Computed values

HSE06 run on Ag₂Cu₇ [I4/mmm] (remark: doubtful: it includes the strain energy of another functional's geometry) finished: formation energy per atom = 0.0 eV/atom
HSE06 run on RhCoNiAl₃(11-20) slab [P3m1], 4.1 Å thick finished: magnetic moment = 0.3 μ_B/atom
BEEF-vdW run on Zr₄Ag(101) slab [I4/m], 10.7 Å thick finished: vacuum work function = 3.6 eV
TPSS run on SnGe₁₅ [Cm], neutral interstitial Li, supercell size: 48 atoms, chemical potential limit: Sn-rich (remark: doubtful: it includes the strain energy of another functional's geometry) finished: defect formation enthalpy ΔHf = 0.2 eV